DFT results

crystal & symmetry & theory & remark & result \\
\hline
AlGeNi & F-43m & HSE06 & - & density of states within about 0.2 eV of the Fermi level 0.260 states/eV per atom; mean Fermi velocity 11.66 10⁵ m/s \\
AlNaS4Si & I-4 & PBEsol & doubtful & hole mass (harmonic mean over directions) 1.658 m_e \\
Co4Ga3Al & R-3m & MACE-MPA-0 (machine-learned potential) & - & bulk modulus 182 GPa \\
Al2As3In4P3 & P3m1 & r²SCAN0 & - & calculated band gap 2.30 eV \\